{"formula": "CuGdKO3", "sg": "P21/m, monoclinic", "xc": "r²SCAN+U+rVV10", "largest atomic magnetic moment [μB]": 6.84, "μ0M [T]": 0.00, "E(lowest non-FM order) − E(FM) [meV per magnetic atom]": -6}
{"formula": "Sr7CaMn4Fe4O24", "sg": "R3m", "xc": "r²SCAN+U", "density [g cm⁻³]": 5.49, "formation energy with respect to competing phases [meV/atom]": 27, "total density of states (TDOS) at EF [per eV per atom]": 0.19}
{"formula": "Al5Co6Mn", "sg": "P-3m1, trigonal", "xc": "r2SCAN meta-GGA", "remark": "the magnetic order is undecided", "largest atomic magnetic moment [μB]": 3.22, "μ0M [T]": 0.00, "modulus of the electron spin polarization P(EF) [%]": 0.00, "E(lowest non-FM order) − E(FM) [meV per magnetic atom]": -3}
{"formula": "AgCu7Sb8F48", "sg": "Fm-3m", "xc": "r2SCAN meta-GGA", "mean atomic volume [Å³/atom]": 16.9}
{"formula": "Ta2Ni2Mg2O9", "sg": "P-3c1, trigonal", "xc": "r²SCAN+U", "density [g cm⁻³]": 6.97, "formation energy with respect to competing phases [meV/atom]": 20}
{"formula": "Cu2ZrP2(10-13) slab", "sg": "P-3m1, trigonal", "xc": "r2SCAN meta-GGA", "electron work function [eV]": 4.44}
{"formula": "CrBiCa2O6(100) slab", "sg": "P21/c, monoclinic", "xc": "r²SCAN+rVV10", "remark": "about 1.2 eV less on a face of like energy", "ionization energy (IE) calculated with a semilocal XC functional [eV]": 4.75, "electron affinity (semilocal DFT) [eV]": 3.85}
{"formula": "AuSeO3", "sg": "P-1", "xc": "HSE06 hybrid DFT", "computed bandgap [eV]": 2.28}
{"formula": "Zr5As2Te4", "sg": "R-3m, rhombohedral", "xc": "r²SCAN+rVV10", "equilibrium crystal shape (ECS) elongation": 1, "equilibrium morphology flatness": 4.71, "percentage area of the main crystallographic form in the equilibrium habit [%]": 70, "Wulff-shape surface energy Σγ_hkl A_hkl/ΣA_hkl [J m-2]": 0.411, "ΔEf (5 nm particle) [eV per atom]": -1.047, "sphericity Ψ of the equilibrium particle shape": 0.62}
{"formula": "Sr3Al2O6 (tristrontium aluminate)", "sg": "R-3c, rhombohedral", "xc": "r²SCAN+rVV10", "mean atomic volume [Å³/atom]": 15.2}
{"formula": "Sc4CSb2", "sg": "I4/mmm, tetragonal", "xc": "r²SCAN+rVV10", "remark": "the magnetic order is undecided", "largest atomic magnetic moment [μB]": 0.18, "μ0M [T]": 0.10, "modulus of the electron spin polarization P(EF) [%]": 30, "E(lowest non-FM order) − E(FM) [meV per magnetic atom]": 4}
{"formula": "Hf3YO", "sg": "Pm-3m, cubic", "xc": "r2SCAN meta-GGA", "computed bandgap [eV]": 0.00}
{"formula": "RuSi2", "sg": "Cmce", "case": "(211) surface", "xc": "r²SCAN+rVV10", "surface formation energy [J m-2]": 2.17}
{"formula": "Hg7Pt2Cs3", "sg": "I4/mmm, tetragonal", "xc": "r²SCAN+rVV10", "computed bandgap [eV]": 0.00}
{"formula": "Zr4ON3", "sg": "Cmmm, orthorhombic", "xc": "r2SCAN meta-GGA", "net spin moment [μB/atom]": 0.00}
{"formula": "LiAlSi", "sg": "F-43m", "xc": "r2SCAN meta-GGA", "E_f [eV per atom]": -0.25}
{"formula": "HoBiS3", "sg": "R3c", "xc": "r²SCAN+rVV10", "mean atomic volume [Å³/atom]": 25.9}
{"formula": "InY2Se(111) slab", "sg": "Cmcm, orthorhombic", "xc": "r²SCAN+rVV10", "surface formation energy [J m-2]": 0.88}
{"formula": "TaTiSb(001) slab", "sg": "I4/mmm, tetragonal", "xc": "RPA, on RPBE's structures", "CO adsorption energy E_ads calculated within the random-phase approximation (RPA) [eV]": -0.92}
{"formula": "cubic potassium metatantalate(100) slab", "xc": "r2SCAN meta-GGA", "surface formation energy [J m-2]": 0.93}
{"formula": "Li12K3CsSi4O16(001) slab", "sg": "I4/m, tetragonal", "xc": "r2SCAN meta-GGA", "surface formation energy [J m-2]": 0.64}
{"formula": "Co3Mn2Th(11-21) slab", "sg": "P6/mmm, hexagonal", "xc": "r2SCAN meta-GGA", "surface formation energy [J m-2]": 1.78}
{"formula": "InLa3Te6", "sg": "Cmc21, orthorhombic", "xc": "HSE06 hybrid DFT", "computed bandgap [eV]": 1.58}
{"formula": "MgZr2O5", "sg": "Cmcm", "xc": "HSE06 with spin-orbit coupling where it matters, over all directions", "electron effective mass m* [m₀]": 1.63}